compound	symmetry	functional	result
FrPbAs (francium lead arsenide)	R3m	r2SCAN+rVV10	band centre from the valence band top (filled shells, As 4p) -1.98 eV
Rb2CeNi3S6 (rubidium cerium nickel sulfide)	Fmmm	r²SCAN	band centre from the valence band top (filled shells, Ni 3d) -1.45 eV; electrons per atom (filled shells, S 3p) 4.7; band centre from the valence band top (filled shells, S 3p) -2.97 eV
Sb2Te2Se	Pnma	r2SCAN+rVV10	band centre from the valence band top (filled shells, Te 5p) -2.38 eV; electrons per atom (filled shells, Se 4p) 4.5; band centre from the valence band top (filled shells, Se 4p) -2.72 eV
K2TlInI4	P2/m	r2SCAN+rVV10	band centre from the valence band top (filled shells, In 5s) -2.51 eV; electrons per atom (filled shells, In 5p) 0.9; electrons per atom (filled shells, I 5p) 5.5; band centre from the valence band top (filled shells, I 5p) -1.71 eV
RbCe2CuTe4 (rubidium cerium copper telluride)	Cmcm	r2SCAN+rVV10	band centre from the valence band top (filled shells, Cu 3d) -2.14 eV; electrons per atom (filled shells, Te 5s) 1.7; band centre from the valence band top (filled shells, Te 5s) -10.78 eV; electrons per atom (filled shells, Te 5p) 4.7; band centre from the valence band top (filled shells, Te 5p) -2.39 eV
La2AgInS5 (lanthanum silver indium sulfide)	Cmc21	r²SCAN	band centre from the valence band top (filled shells, In 5s) -6.58 eV; electrons per atom (filled shells, In 5p) 1.6; electrons per atom (filled shells, S 3p) 4.7; band centre from the valence band top (filled shells, S 3p) -2.30 eV
Rb5Pa3Te8 (rubidium protactinium telluride)	R-3m	r2SCAN+rVV10	band centre from the valence band top (filled shells, Te 5s) -11.16 eV; electrons per atom (filled shells, Te 5p) 4.7; band centre from the valence band top (filled shells, Te 5p) -2.75 eV
CsLaHgS3 (cesium lanthanum mercury sulfide)	Cmcm	r2SCAN+rVV10	band centre from the valence band top (filled shells, Hg 5d) -6.20 eV; electrons per atom (filled shells, S 3p) 4.9; band centre from the valence band top (filled shells, S 3p) -1.29 eV
PdGa2I6Br2	C2/m	r2SCAN+rVV10	band centre from the valence band top (filled shells, I 5p) -1.76 eV; electrons per atom (filled shells, Br 4p) 5.3; band centre from the valence band top (filled shells, Br 4p) -1.71 eV
Fr2GeAs2	Ibam	r2SCAN+rVV10	band centre from the valence band top (filled shells, As 4p) -1.87 eV
LaAs2 (lanthanum arsenide)	P21/c	r2SCAN+rVV10	band centre from the valence band top (filled shells, As 4p) -2.61 eV
KH2SCl	Pmma	r2SCAN+rVV10	band centre from the valence band top (filled shells, Cl 3p) -0.97 eV